Formula & Theory & Energy difference ΔE with respect to the I-43d phase [meV/atom] \\
\hline
beta-Si3N4 & PET-OMAD-S (machine-learned potential) & -80.62 \\